Simulation summary

Compound; Symmetry; System; Theory; Nearest-neighbour Te–Ge distance, charge state 0 [angstrom]; off-center displacement of Te (charge state 0) [angstrom]
alpha-GeSe; Pnma; Te on Se's site; DD-RSH-CAM; 2.72; 0.11